Calculations on the reaction O-Ti(OtBu)3* + H2O → O-Ti(OH)(OtBu)2* + tBuOH (co-reactant's ligand exchange; following O-H* + Ti(OtBu)4 → O-Ti(OtBu)3* + tBuOH; the grafted Ti is bonded to one O of the surface) on OH-terminated α-cristobalite SiO2(101) with 4.9 OH nm⁻² as single silanols (slab area 1.63 nm² per cell) with r²SCAN+rVV10 yield a zero-point correction to the activation barrier (from the adsorbed state) of -0.06 eV, a zero-point correction to the transition-state energy (relative to the separated reactants) of 0.04 eV, a zero-point correction to the adsorption energy before reaction of 0.10 eV and a zero-point correction to the reaction energy (from the separated reactants to the separated products) of 0.10 eV.